Relaxed structures from a DFT study of Ni at the Σ13 (320)[001] symmetric tilt grain boundary in fcc Cu

They can include metastable forms and reference structures, such as a clean host or a free molecule. Learned potentials proposed many of the starting structures, and made any amorphous part.

A bicrystal and its third vector (Cu149Ni), relaxed in r2SCAN:
150
Lattice="5.3635 6.4461 -0.002 -5.3635 6.4461 -0.002 0 -0.008 25.3349" pbc="T T T"
Cu -1.787 2.515 0.003
Cu 1.788 2.516 0.001
Cu -3.575 6.289 0.002
Cu 0 6.288 0.002
Cu 3.576 6.288 0
Cu 0 8.961 0.001
Cu -1.788 4.94 1.139
Cu 1.788 4.941 1.137
Cu 0 11.386 1.137
Cu 0 1.02 1.28
Cu -1.788 7.465 1.276
Cu 1.788 7.465 1.278
Cu -1.789 9.888 1.748
Cu 0.001 3.442 1.752
Cu 1.788 9.889 1.751
Cu -3.576 5.964 2.463
Cu -0.001 5.962 2.463
Cu 3.576 5.963 2.461
Cu -3.576 8.457 2.733
Cu 0 8.457 2.732
Cu 3.575 8.457 2.733
Cu -1.788 4.436 3.453
Cu 1.788 4.436 3.451
Cu 0 10.882 3.451
Cu -0.001 0.517 3.835
Cu -1.787 6.963 3.832
Cu 1.788 6.963 3.833
Cu -0.001 2.966 4.307
Cu -1.787 9.412 4.303
Cu 1.787 9.412 4.307
Cu 0 5.446 4.905
Cu 3.577 5.447 4.903
Cu -3.575 5.45 4.904
Cu -3.576 7.942 5.285
Cu 0.001 7.94 5.288
Cu 3.574 7.94 5.287
Cu -1.789 3.952 5.882
Cu 1.789 3.951 5.879
Cu 0.002 10.399 5.88
Cu -1.784 6.44 6.338
Cu 1.788 6.438 6.334
Cu 5.359 6.441 6.336
Cu -0.002 2.48 6.793
Cu -1.786 8.926 6.789
Cu 1.787 8.925 6.799
Cu -3.575 4.939 7.383
Cu 0 4.935 7.389
Cu 3.577 4.934 7.387
Cu -3.577 7.43 7.765
Cu 0.011 7.435 7.775
Cu 3.564 7.436 7.774
Cu -1.799 3.455 8.367
Cu 1.789 3.465 8.366
Cu 0.012 9.901 8.366
Cu -1.786 5.911 8.838
Cu 1.789 5.921 8.835
Cu -0.001 12.357 8.835
Cu 0 1.992 9.218
Cu -1.788 8.437 9.214
Ni 1.788 8.433 9.225
Cu -3.576 4.408 9.923
Cu -0.001 4.413 9.936
Cu 3.577 4.413 9.935
Cu -3.575 6.908 10.205
Cu 0.008 6.914 10.203
Cu 3.569 6.914 10.202
Cu -1.799 2.976 10.898
Cu 1.788 2.979 10.917
Cu 0.011 9.422 10.898
Cu -1.791 5.402 11.387
Cu 1.789 5.4 11.386
Cu 0.004 11.848 11.385
Cu -0.006 1.484 11.53
Cu -1.781 7.93 11.526
Cu 1.789 7.926 11.526
Cu -0.007 3.903 12.66
Cu -3.575 6.584 12.662
Cu 0.001 6.575 12.662
Cu 3.576 6.574 12.663
Cu -1.78 10.349 12.657
Cu 1.788 10.353 12.664
Cu 0 1.48 13.803
Cu -1.786 7.926 13.799
Cu 1.789 7.919 13.801
Cu -1.789 5.4 13.942
Cu 1.788 5.395 13.938
Cu 0.002 11.846 13.94
Cu -1.789 2.977 14.415
Cu 1.789 2.976 14.413
Cu 0.004 9.424 14.413
Cu -3.575 6.902 15.123
Cu -0.001 6.9 15.123
Cu 3.578 6.9 15.123
Cu -3.575 4.409 15.399
Cu -0.001 4.406 15.398
Cu 3.577 4.406 15.396
Cu 0 1.982 16.116
Cu -1.787 8.428 16.112
Cu 1.788 8.428 16.114
Cu -1.787 5.901 16.499
Cu 1.788 5.901 16.495
Cu 0.001 12.347 16.497
Cu -1.788 3.452 16.971
Cu 1.788 3.451 16.969
Cu 0.001 9.898 16.968
Cu -3.575 7.417 17.565
Cu 0.001 7.417 17.565
Cu 3.576 7.417 17.565
Cu 3.575 4.922 17.949
Cu -3.576 4.922 17.952
Cu 0 4.922 17.951
Cu 0.001 2.466 18.545
Cu -1.787 8.912 18.541
Cu 1.789 8.911 18.545
Cu -1.787 6.424 18.999
Cu 1.788 6.423 18.999
Cu 0 12.87 18.995
Cu -1.787 3.937 19.459
Cu 1.788 3.937 19.456
Cu 0 10.383 19.456
Cu -3.575 7.926 20.048
Cu 0.001 7.925 20.048
Cu 3.577 7.925 20.048
Cu -3.576 5.432 20.435
Cu 0 5.431 20.435
Cu 3.576 5.431 20.433
Cu 0 2.951 21.032
Cu -1.787 9.397 21.028
Cu 1.788 9.397 21.032
Cu 0 0.501 21.504
Cu -1.788 6.947 21.499
Cu 1.788 6.947 21.502
Cu -1.788 4.42 21.887
Cu 1.789 4.419 21.885
Cu 0.001 10.867 21.885
Cu -3.575 8.441 22.601
Cu 0 8.441 22.601
Cu 3.576 8.441 22.601
Cu -3.576 5.948 22.877
Cu 0 5.947 22.877
Cu 3.576 5.946 22.875
Cu -0.001 3.425 23.587
Cu -1.787 9.872 23.583
Cu 1.788 9.871 23.588
Cu -0.001 1.004 24.059
Cu -1.787 7.449 24.055
Cu 1.788 7.449 24.057
Cu -1.788 4.924 24.201
Cu 1.788 4.923 24.199
Cu 0.001 11.37 24.199

A bicrystal and its third vector (Cu49Ni), relaxed in r2SCAN:
50
Lattice="3.5757 0 0.0001 1.7878 6.4461 -0.0094 0.0006 -0.037 25.33" pbc="T T T"
Cu 1.789 2.512 0.007
Cu 3.576 6.286 0.005
Cu 1.789 4.934 1.141
Cu 3.576 1.014 1.283
Cu 3.576 3.437 1.76
Cu 3.576 5.956 2.467
Cu 1.788 2.005 2.741
Cu 1.788 4.432 3.458
Cu 3.576 0.514 3.839
Cu 3.576 2.962 4.316
Cu 3.576 5.446 4.91
Cu 1.788 1.493 5.296
Cu 1.788 3.953 5.889
Cu 3.576 -0.006 6.345
Cu 3.575 2.478 6.806
Cu 3.575 4.935 7.392
Cu 1.787 0.992 7.783
Cu 1.787 3.446 8.372
Cu 1.788 5.916 8.837
Ni 3.574 1.979 9.228
Cu 3.576 4.394 9.922
Cu 1.788 0.462 10.196
Cu 1.788 2.955 10.878
Cu 1.788 5.384 11.374
Cu 3.576 1.469 11.517
Cu 3.576 3.886 12.645
Cu 1.788 0.113 12.651
Cu 3.577 1.453 13.793
Cu 1.789 5.374 13.925
Cu 1.789 2.953 14.403
Cu 1.789 0.428 15.114
Cu 3.577 4.379 15.387
Cu 3.577 1.953 16.108
Cu 1.789 5.87 16.488
Cu 1.789 3.419 16.961
Cu 1.789 0.936 17.558
Cu 3.577 4.886 17.942
Cu 3.577 2.428 18.539
Cu 1.79 6.385 18.983
Cu 1.79 3.897 19.452
Cu 1.79 1.437 20.044
Cu 3.578 5.388 20.429
Cu 3.578 2.905 21.029
Cu 3.578 0.453 21.499
Cu 1.79 4.372 21.883
Cu 1.79 1.944 22.598
Cu 3.578 5.895 22.872
Cu 3.578 3.37 23.586
Cu 3.577 0.947 24.057
Cu 1.79 4.868 24.198
